{"formula": "Pd2O3", "sg": "#65", "xc": "r²SCAN", "cell volume per atom [Å³/atom]": 11.4}
{"formula": "In", "sg": "#64", "xc": "r²SCAN", "magnetization M [μ_B/atom]": 0.00}
{"formula": "SmMoMnGe2", "sg": "#129", "xc": "r²SCAN", "remark": "4f moments left out", "magnetization M [μ_B/atom]": 0.00}
{"formula": "Ni2ZrRuCl12", "sg": "#7", "xc": "r2SCAN+U+rVV10", "cell volume per atom [Å³/atom]": 23.1}